| crystal | symmetry | system | functional | remark | result | experiment |
|---|---|---|---|---|---|---|
| Rh2CoAl3 | P4/mmm, no. 123 | - | r2SCAN | - | electronic DOS in a window of about ±0.2 eV centered on the Fermi energy 0.230 states/eV per atom; spin polarization P close to the Fermi level 41.87 %; VRH shear modulus G 121.3 GPa; polycrystalline Young's modulus (Hill) 303.4 GPa; elastic stiffness c11 344.1 GPa; elastic stiffness c12 135.5 GPa | - |
| Ta2Mo2CN3 | P3m1, no. 156 | - | PBEsol | - | formation energy from the elements -0.73 eV per atom | - |
| c-Zr3N4 | I-43d | - | evGW0@r2SCAN | - | calculated largest energy gap near the Fermi level 1.121 eV; calculated energy separation between the highest filled and lowest empty states 1.121 eV | band gap 1.6 eV (cubic (c-Zr3N4)) |
| Ba2Cu3NiP8 | P-4m2, no. 115 | - | SOGGA | - | electronic DOS in a window of about ±0.4 eV centered on the Fermi energy 0.215 states/eV per atom; ΔE_mix vs. I4/mmm BaNi2P4 and I4/mmm BaCu2P4 -15.13 meV/atom | - |
| VSnS2Se2 | Cm, no. 8 | point defect N_Se (next to 1 Sn and 2 V), on 1 of 12 sublattice sites | r2SCAN | - | electronic DOS in a window of about ±0.4 eV centered on the Fermi energy 0.361 states/eV per atom; spin polarization P close to the Fermi level 58.49 %; total spin magnetic moment of the cell 5.019 μB; maximum spin magnetic moment on a single atom 1.353 μB | - |
| UOs2 | P63/mmc, no. 194 | point defect La_U, doped with 25% lanthanum | HSE06 | - | electronic DOS in a window of about ±0.4 eV centered on the Fermi energy 0.772 states/eV per atom; spin polarization P close to the Fermi level 15.31 %; total spin magnetic moment of the cell 4.672 μB; maximum spin magnetic moment on a single atom 1.899 μB | - |
| α-lanthanum metaborate | - | point defect H_O (site 1 of 3), on 1 of 36 sublattice sites | r2SCAN+D4 | - | total spin magnetic moment of the cell 1 μB; maximum spin magnetic moment on a single atom 0.146 μB | - |
| BaCu2O2 | I41/amd | Br substituting for O, 1 in 12 | r2SCAN | doubtful: the moment doesn't fit the electron count, so bands are partly filled on this k-mesh | total spin magnetic moment of the cell 0.774 μB; maximum spin magnetic moment on a single atom 0.138 μB | - |
| Mo3Co5 | Cmmm | - | PBEsol | - | formation energy from the elements 0.02 eV per atom | - |
| copper germanium telluride (Cu2GeTe3) | P1, no. 1 | point defect Va_Ge× (site 1 of 4), 24-atom simulation cell | PBEsol | - | electronic DOS in a window of about ±0.4 eV centered on the Fermi energy 0.457 states/eV per atom | - |
| BaPdNiZn | R3m, no. 160 | - | PBEsol | - | mean atomic volume 21.6 Å³/atom | - |
| VNi2Te3 | P21/m, no. 11 | - | rVV10 | without LO-TO splitting | maximum zone-center phonon frequency (no LO-TO splitting) 261 cm⁻¹ | - |
| sodium hexafluorozirconate(IV) (Na2ZrF6) | P-31m, no. 162 | point defect Zr_i×, 27-atom simulation cell | LDA | - | calculated largest energy gap near the Fermi level 4.893 eV; calculated energy separation between the highest filled and lowest empty states 0.254 eV | - |
| InGaPSb | Pmm2, no. 25 | (100) surface, d_slab = 10.5 Å | sX-LDA | - | calculated VBM–CBM gap 0.64 eV | - |
| Cd3ZnSTe3 | R3m | - | HSE06 | - | calculated VBM–CBM gap 1.14 eV | - |
| Cd5Zn2Te7 | R3m, no. 160 | point defect Te_i×, 42-atom simulation cell | HISS | - | calculated largest energy gap near the Fermi level 1.520 eV; calculated energy separation between the highest filled and lowest empty states 1.520 eV | - |